Computed values

Q: What does DD-PBE0 on HSE06 geometries give for a pair made of a Ti substitutional on Ga and a Be substitutional on Ga in monoclinic Ga2O3 (charge +1, spin 1/2, on the Ga site with 4 O at a mean 1.84 Å and the Ga site with 6 O at a mean 2.00 Å, about Cs symmetry, nucleus: Be with 4 O at 1.59 to 1.92 Å, part of the defect, 1.92 Å from the atom with the most spin)?
A: The isotropic ⁹Be HFCC a_iso is 2.42 MHz, the dipolar hyperfine coupling constant T of ⁹Be (A∥ = a_iso + 2T) is -1.12 MHz, the ⁹Be nuclear quadrupolar coupling constant CQ is 1.18 MHz and the spin-up minus spin-down electron count in the atom's Voronoi cell is -0.006 electrons.